First-principles data

Compound	Space group	Functional	Result
niobium indium zinc carbide Nb4InZnC2	No. 187	DFT (PBEsol)	room-temperature resistivity 33.5 micro-ohm cm
intermetallic Sc2Ir3Ga	No. 166	SCAN+rVV10	computed band gap 0.00 eV